Computed values

| formula | symmetry | theory | remark | result |
|---|---|---|---|---|
| Al3 Ni2 Pd1 Rh3 Zn3 | Imm2, orthorhombic | r²SCAN | doubtful: the cell is unstable against strain in DFT | bulk modulus 187 GPa |
| ordered PbSe0.5Te0.5 | C2/m, monoclinic | DFT-LDA | - | volume 29.5 Å³ per atom |
| F6 N1 O2 P1 | Cmmm, orthorhombic | SevenNet-0+D3(BJ) (machine-learned potential) | - | bulk modulus 26 GPa |
| Ag1 Au1 Mg1 Y1 | F-43m, cubic | PET-OMat-S (machine-learned potential) | - | shear modulus (Hill average) 11.74 GPa; Young's modulus (Hill average) 33.38 GPa; elastic constant C11 87.57 GPa; elastic constant C12 62.57 GPa; elastic constant C44 11.26 GPa; Poisson's ratio (Hill average) 0.421 |